When CaSnGeO5 in C2/c is calculated with r2SCAN meta-GGA, the energy separation ΔE to the next valence band is 0.15 eV.